First-principles data

| compound | method | remark | result |
|---|---|---|---|
| Fm-3m Pt(111) on P42/mnm Bi2MgO6(101), fit 2 | r²SCAN+rVV10 | this method failed a lab check: work of separation | work of separation 2.57 J/m² |
| β-Al0.75In0.25GaO3/β-Al1.5Ga0.5O3 interface (substrate: β-Al1.25Ga0.75O3(010)) | a dielectric-dependent hybrid with spin–orbit coupling | - | electron barrier from the first layer into the second 1.08 eV; theoretical first layer's gap 5.68 eV; theoretical second layer's gap 7.00 eV |
| tetragonal ZrO2 (001)/hexagonal MoTe2 (0001), fit 2 | r²SCAN+rVV10 | - | work of separation 0.295 J/m²; shortest distance across 3.29 Å; interface dipole 0.0759 eV |
| cubic Fe (111)/4H-CdBr2 (0001) [4H polytype] | r²SCAN+rVV10 | - | shortest distance across 2.55 Å; interface dipole -0.155 eV |